Simulation summary

AlCu3Ti (R-3m), ordered R-3m structure with 37% unlike-atom pairs; EAM (force field) (remark: doubtful: a label or description may not fit the structure that was computed); total energy with respect to the R3m configuration with 57% unlike-atom pairs: 12.56 meV atom⁻¹